Relaxed structures from a DFT study of PtAl2 (Fm-3m); fluorite-type structure, in hydrostatic tension

They can include metastable forms, forms that only their symmetry keeps from distorting, and reference structures, such as a clean host or a free molecule. Many lattices were held, and may come from another functional.

The crystal (PtAl2), relaxed in r2SCAN with its hydrostatic tensile strain held at 0.8%:
{"group": "Fm-3m", "cell": {"a": 5.946}, "sites": [["Al", "8c", 0.25, 0.25, 0.25], ["Pt", "4a", 0, 0, 0]]}

The crystal (PtAl2), relaxed in r2SCAN with its hydrostatic tensile strain held at 2%:
{"group": "Fm-3m", "cell": {"a": 6.017}, "sites": [["Al", "8c", 0.25, 0.25, 0.25], ["Pt", "4a", 0, 0, 0]]}

The crystal (PtAl2), relaxed in r2SCAN with its hydrostatic tensile strain held at 4%:
{"group": "Fm-3m", "cell": {"a": 6.135}, "sites": [["Al", "8c", 0.25, 0.25, 0.25], ["Pt", "4a", 0, 0, 0]]}

The crystal (PtAl2), relaxed in r2SCAN with its hydrostatic tensile strain held at 6%:
{"group": "Fm-3m", "cell": {"a": 6.253}, "sites": [["Al", "8c", 0.25, 0.25, 0.25], ["Pt", "4a", 0, 0, 0]]}

The crystal (PtAl2), relaxed in r2SCAN with its hydrostatic tensile strain held at 8%:
{"group": "Fm-3m", "cell": {"a": 6.371}, "sites": [["Al", "8c", 0.25, 0.25, 0.25], ["Pt", "4a", 0, 0, 0]]}

The crystal (PtAl2), relaxed in r2SCAN with its hydrostatic tensile strain held at 10%:
{"group": "Fm-3m", "cell": {"a": 6.489}, "sites": [["Al", "8c", 0.25, 0.25, 0.25], ["Pt", "4a", 0, 0, 0]]}

The crystal (PtAl2), relaxed in r2SCAN with its hydrostatic tensile strain held at 12%:
{"group": "Fm-3m", "cell": {"a": 6.607}, "sites": [["Al", "8c", 0.25, 0.25, 0.25], ["Pt", "4a", 0, 0, 0]]}

The crystal (PtAl2), relaxed in r2SCAN with its hydrostatic tensile strain held at 14%:
{"group": "Fm-3m", "cell": {"a": 6.725}, "sites": [["Al", "8c", 0.25, 0.25, 0.25], ["Pt", "4a", 0, 0, 0]]}

The crystal (PtAl2), relaxed in r2SCAN with its hydrostatic tensile strain held at 16%:
{"group": "Fm-3m", "cell": {"a": 6.843}, "sites": [["Al", "8c", 0.25, 0.25, 0.25], ["Pt", "4a", 0, 0, 0]]}

The crystal (PtAl2), relaxed in r2SCAN with its hydrostatic tensile strain held at 18%:
{"group": "Fm-3m", "cell": {"a": 6.961}, "sites": [["Al", "8c", 0.25, 0.25, 0.25], ["Pt", "4a", 0, 0, 0]]}

The crystal (PtAl2), relaxed in PBEsol with its hydrostatic tensile strain held at 0.8%:
{"group": "Fm-3m", "cell": {"a": 5.943}, "sites": [["Al", "8c", 0.25, 0.25, 0.25], ["Pt", "4a", 0, 0, 0]]}

The crystal (PtAl2), relaxed in PBEsol with its hydrostatic tensile strain held at 2%:
{"group": "Fm-3m", "cell": {"a": 6.014}, "sites": [["Al", "8c", 0.25, 0.25, 0.25], ["Pt", "4a", 0, 0, 0]]}

The crystal (PtAl2), relaxed in PBEsol with its hydrostatic tensile strain held at 4%:
{"group": "Fm-3m", "cell": {"a": 6.132}, "sites": [["Al", "8c", 0.25, 0.25, 0.25], ["Pt", "4a", 0, 0, 0]]}

The crystal (PtAl2), relaxed in PBEsol with its hydrostatic tensile strain held at 6%:
{"group": "Fm-3m", "cell": {"a": 6.25}, "sites": [["Al", "8c", 0.25, 0.25, 0.25], ["Pt", "4a", 0, 0, 0]]}

The crystal (PtAl2), relaxed in PBEsol with its hydrostatic tensile strain held at 8%:
{"group": "Fm-3m", "cell": {"a": 6.368}, "sites": [["Al", "8c", 0.25, 0.25, 0.25], ["Pt", "4a", 0, 0, 0]]}

The crystal (PtAl2), relaxed in PBEsol with its hydrostatic tensile strain held at 10%:
{"group": "Fm-3m", "cell": {"a": 6.486}, "sites": [["Al", "8c", 0.25, 0.25, 0.25], ["Pt", "4a", 0, 0, 0]]}

The crystal (PtAl2), relaxed in PBEsol with its hydrostatic tensile strain held at 12%:
{"group": "Fm-3m", "cell": {"a": 6.604}, "sites": [["Al", "8c", 0.25, 0.25, 0.25], ["Pt", "4a", 0, 0, 0]]}

The crystal (PtAl2), relaxed in PBEsol with its hydrostatic tensile strain held at 14%:
{"group": "Fm-3m", "cell": {"a": 6.722}, "sites": [["Al", "8c", 0.25, 0.25, 0.25], ["Pt", "4a", 0, 0, 0]]}

The crystal (PtAl2), relaxed in PBEsol with its hydrostatic tensile strain held at 16%:
{"group": "Fm-3m", "cell": {"a": 6.84}, "sites": [["Al", "8c", 0.25, 0.25, 0.25], ["Pt", "4a", 0, 0, 0]]}

The crystal (PtAl2), relaxed in PBEsol with its hydrostatic tensile strain held at 18%:
{"group": "Fm-3m", "cell": {"a": 6.957}, "sites": [["Al", "8c", 0.25, 0.25, 0.25], ["Pt", "4a", 0, 0, 0]]}

The crystal (PtAl2), relaxed in RPBE with its hydrostatic tensile strain held at 0.8%:
{"group": "Fm-3m", "cell": {"a": 6.025}, "sites": [["Al", "8c", 0.25, 0.25, 0.25], ["Pt", "4a", 0, 0, 0]]}

The crystal (PtAl2), relaxed in RPBE with its hydrostatic tensile strain held at 2%:
{"group": "Fm-3m", "cell": {"a": 6.097}, "sites": [["Al", "8c", 0.25, 0.25, 0.25], ["Pt", "4a", 0, 0, 0]]}

The crystal (PtAl2), relaxed in RPBE with its hydrostatic tensile strain held at 4%:
{"group": "Fm-3m", "cell": {"a": 6.216}, "sites": [["Al", "8c", 0.25, 0.25, 0.25], ["Pt", "4a", 0, 0, 0]]}

The crystal (PtAl2), relaxed in RPBE with its hydrostatic tensile strain held at 6%:
{"group": "Fm-3m", "cell": {"a": 6.336}, "sites": [["Al", "8c", 0.25, 0.25, 0.25], ["Pt", "4a", 0, 0, 0]]}

The crystal (PtAl2), relaxed in RPBE with its hydrostatic tensile strain held at 8%:
{"group": "Fm-3m", "cell": {"a": 6.455}, "sites": [["Al", "8c", 0.25, 0.25, 0.25], ["Pt", "4a", 0, 0, 0]]}

The crystal (PtAl2), relaxed in RPBE with its hydrostatic tensile strain held at 10%:
{"group": "Fm-3m", "cell": {"a": 6.575}, "sites": [["Al", "8c", 0.25, 0.25, 0.25], ["Pt", "4a", 0, 0, 0]]}

The crystal (PtAl2), relaxed in RPBE with its hydrostatic tensile strain held at 12%:
{"group": "Fm-3m", "cell": {"a": 6.694}, "sites": [["Al", "8c", 0.25, 0.25, 0.25], ["Pt", "4a", 0, 0, 0]]}

The crystal (PtAl2), relaxed in RPBE with its hydrostatic tensile strain held at 14%:
{"group": "Fm-3m", "cell": {"a": 6.814}, "sites": [["Al", "8c", 0.25, 0.25, 0.25], ["Pt", "4a", 0, 0, 0]]}

The crystal (PtAl2), relaxed in RPBE with its hydrostatic tensile strain held at 16%:
{"group": "Fm-3m", "cell": {"a": 6.933}, "sites": [["Al", "8c", 0.25, 0.25, 0.25], ["Pt", "4a", 0, 0, 0]]}
